Simulation summary

- C₂H₂_ads on rhodium (100): r2SCAN+rVV10//rev-vdW-DF2 (remark: the same calculation in rev-vdW-DF2 missed its lab check on binding energies) Gibbs adsorption energy within the harmonic approximation at 200 °C and 10 Pa -2.42 eV, Gibbs adsorption energy within the harmonic approximation at 300 °C and 10 Pa -2.17 eV, Gibbs adsorption energy within the harmonic approximation at 400 °C and 10 Pa -1.91 eV
- Al(Me-amd)(CH₃CH(CH₂)CH₃)2 on the mixed Al/Co termination of CoAl(110), Me-amd: N,N'-dimethylacetamidinate: rev-vdW-DF2 (remark: this method missed its lab check on binding energies; the program warned about an electronic state) Gibbs adsorption energy within the harmonic approximation at 300 °C and 10 Pa -0.10 eV, Gibbs adsorption energy within the harmonic approximation at 400 °C and 10 Pa 0.25 eV